wurtzite aluminium nitride (#186), O substituting for N paired with Si substituting for Al, charge -1, spin 1/2, about Cs symmetry, nucleus: Al with 4 N at 1.87 to 1.91 Å, 5.13 Å from the atom with the most spin, mean of 2 alike by HSE06 hybrid DFT (remark: the isotropic part lacks core polarization) → smallest-magnitude principal component of A(²⁷Al) 18.6 MHz, ²⁷Al principal hyperfine constant Aii (middle in magnitude) 18.7 MHz, ²⁷Al principal hyperfine constant Aii (largest in magnitude) 21.3 MHz